Rh2NbGa [I4/mmm] was studied in DFT-r2SCAN, where its net magnetization equals 0.0 μB per atom.

Ag14AuIn7Ga6O28 [P-1] was studied in r2SCANh, where its net magnetization equals 0.0 μB per atom.